r2SCAN molecular dynamics gives the recoil ejection of WF2 from the surface of pristine W(110) after an uptake of 7.1 F atoms nm⁻² (kick along the outward normal to the group WF2 as a whole with ligands that it shared with its neighbours, which has 10 W-W and 3 F-W bonds to the surface and whose W lies 1.55 Å below the highest atom, 0.85 nm² cell at 0 K) (remark: not checked against measurements) a kinetic energy left in the outward centre-of-mass motion of WF<sub>2</sub> once free of the surface, estimated for a recoil of 12.25 eV of 0.59 eV and a kinetic energy left in the outward centre-of-mass motion of WF<sub>2</sub> once free of the surface, estimated for a recoil of 17.91 eV of 6.59 eV.